DFT results

## 2H-aluminium nitride, Ca-Mg pair (Ca<sub>Al</sub>–Mg<sub>Al</sub>), charge 0, spin 1, about Cs symmetry, nucleus: Al with 4 N at 1.87 to 1.88 Å, 4.86 Å from the atom with the most spin, mean of 2 alike
r²SCAN on HSE06 geometries results
remark: the ground state is unsure
quadrupole coupling eQVzz/h of ²⁷Al: 3.91 MHz
net spin on the atom (in its Voronoi cell): -0.004 electrons